* AgSc₄Zr (101) (#123), 9.3 Å thick film: PBEsol workfunction 3.31 eV
* HfTi4NbN6 (Pm): rVV10 DOS within ~0.4 eV of EF 0.414 states/eV per atom
* MoRh4 (I4/m), (110) surface, 8.5 Å film: HSE06 workfunction 4.47 eV
* BGa₂N₃ (100) (#44), 4.4 Å thick film: HSE06 computed direct gap Eg,dir 2.355 eV
* NbMo3 (Fm-3m), (110) surface, 11.2 Å film: HSE06 workfunction 4.48 eV
* CaGePdSn (#36): PBEsol average volume per atom 20.7 Å³/atom
* Ni₃TiZn₂ (10-10) (#164), 7.1 Å thick film: BEEF-vdW DOS within ~0.2 eV of EF 0.758 states/eV per atom
* HgBr2 (P-3m1), sheet, 2 layers: HSE06+BSE binding energy of the lowest zero-momentum exciton 0.693 eV, EX (lowest bright state) 2.660 eV
* AgBaGe₂Mg (#119), Ge-site Si, substitution level 1/10: BEEF-vdW DOS within ~0.4 eV of EF 0.294 states/eV per atom
* geikielite (MgTiO3) (R-3), Lu substituting for Mg, 1 in 8: WC (remark: doubtful: it includes the strain energy of another functional's geometry) substitution energy -0.74 eV
* As₂CaCu₂Sr (11-20) (#164), 4.2 Å thick film: HSE06 mean NN distance 2.536 Å, z_max − z_min of the slab's atomic positions 1.986 Å, shortest interatomic distance d_min 2.340 Å
* La₂NTe (#66), neutral vacancy on the Te sublattice, supercell of 32 atoms: r²SCAN DOS within ~0.4 eV of EF 0.564 states/eV per atom
* CTaZr (#12): r²SCAN shortest interatomic distance d_min 2.162 Å
* InGa5N3PAs2 (Cm): r²SCAN E_form -0.11 eV per atom
* BaCrP2O7 (P-1), neutral O vacancy (site 6 of 7), 44-atom cell: HSE06 avg. 1NN radial relaxation around the defect (+ outward, − inward) -0.332 Å, maximum host-atom displacement 0.544 Å
* O₃SrV (010) (#11), 5.9 Å thick film: LDA ionisation energy 2.61 eV
* SbScSe₃ (#160): HSE06 computed direct gap Eg,dir 1.267 eV
* Y3Cu2Zn4 (C2/m), (001) surface, 7.6 Å film: HSE06 workfunction 3.62 eV
* Al₅GaNi₆ (#65): MACE-MPA-0 (machine-learned potential) average volume per atom 12.1 Å³/atom
* Ta2Mo2SSe6I (Cm), middle pair: HSE06+D3(BJ) (remark: doubtful: it includes the strain energy of another functional's geometry) pair interaction energy E_int (negative values indicate attraction) 0.070 eV
* In₄PtSc₅ (110) (#123), 9.2 Å thick film: HSE12s DOS within ~0.2 eV of EF 0.445 states/eV per atom
* Ga3Al2P4Sb (Cm): HISS computed band gap 1.66 eV
* ZrPtSSe3, Sn substituting for Zr in a sheet, 1 in 6: PBEsol (remark: doubtful) ionisation energy 5.47 eV
* Al₅W (#182), W-site Na, substitution level 1/8: HSE06 DOS within ~0.4 eV of EF 0.198 states/eV per atom
* Sn₂Ta (101) (#140), 4.3 Å thick film: rVV10 (remark: doubtful: the cells may differ in a second way, such as a distortion that only some of them made, so their differences needn't come from the stated change) DOS within ~0.2 eV of EF 0.780 states/eV per atom
* Hg₃S₄Te₄Zn₅ (#6), Te-site Cl (site 4 of 4), substitution level 1/8: HSE06 computed maximum gap around the Fermi energy 0.400 eV, computed energy separation between the highest filled and lowest empty states 0.000 eV
* LaRu₂Sb₂ (#67), Ru-site Mn (5-fold site), substitution level 1/12: r²SCAN substitution energy 0.41 eV
* Sn3PbO8 (Pm): MACE-MPA-0 (machine-learned potential) (remark: doubtful: it relaxed to a cell whose proportions differ from the given one's by over 8%) bulk modulus K 57 GPa
* AlN₂Sc (#26), neutral Al self-interstitial, supercell of 32 atoms: PBEsol maximum host-atom displacement 2.126 Å
* HfNi₂Si₂ (100) (#129), 3.7 Å thick film: HISS (remark: doubtful) DOS within ~0.2 eV of EF 0.388 states/eV per atom
* BCGa₂V₄ (#6): MS-B86bl (remark: doubtful: it includes the strain energy of another functional's geometry) mixing energy relative to V₂GaC and V₂GaB in the R3m structure -9.943 meV atom⁻¹
* Br₆MgMn (#2): MACE-MPA-0 (machine-learned potential) average volume per atom 27.8 Å³/atom